Simulation summary

r2SCAN+rVV10 gives CaAg₂GeSe₄ [Pmn2₁] an energy above the ground-state hull of 79 meV/atom, an E_coh per atom of 3.61 eV per atom and a ρ of 4.97 g/cm^3.
r2SCAN+rVV10 gives C₁₂H₁₅ClN₂O₅ [P-1] a VB1–VB2 splitting of 0.00 eV.